Computed values

compound & system & functional & remark & ionisation energy (mean of both faces) [eV] & electron affinity (mean of both faces) [eV] & calculated band gap (counting any surface states) [eV] \\
\hline
vacuum-separated ZrO2 (100) slab containing 6 cation planes and constructed from the nonpolar orthorhombic structure (space group Pbcn) & indexed on a 5.0 × 5.6 × 5.2 Å cell, with 1 HF taken up on each face per 29 Å² cell & one-shot HSE06 on r2SCAN+rVV10 orbitals and geometries & not checked against measurements; the Pbcn crystal isn't quite a minimum; sensitive to the arrangement of H; the k-mesh can miss a band edge & 8.86 & 3.16 & 5.7 \\